Computed values

| Formula | Space group | Case | Method | Result |
|---|---|---|---|---|
| CrSn6Ge6Te13 | R3 | - | DFT-r2SCAN | net magnetic moment μ 0.15 μB/atom |
| CsScSe2 | P63/mmc | - | r2SCAN+rVV10 | net magnetic moment μ 0.00 μB/atom |
| CsKSi2 | I41/acd | - | r2SCAN+rVV10 | ΔEf -0.14 eV/atom |
| RbAgHfTe2S | P21/m | elements: metals | r2SCAN+rVV10 | lowest E_f (antisite pair) 1.90 eV |
| (10-12)-oriented ThRuZnH2 surface | P63/mmc | - | DFT-PBEsol | γ_surf 1.15 J m-2 |
| Hf4B2Te | P63/mmc | - | DFT-r2SCAN | net magnetic moment μ 0.00 μB/atom |
| BaCdSiTe4 | Ama2 | - | r2SCAN+rVV10 | computed band gap 1.22 eV |
| LaSc8Ge2S8 | P2/m | - | DFT-r2SCAN | density 3.82 g/cm^3; cohesive energy 5.50 eV/atom; N(EF) 0.295 per eV per atom |